Computed values

1. Ba2Ir3Pt (space group C2/m): BLYP density of states within about 0.4 eV of the Fermi level 0.926 states/eV per atom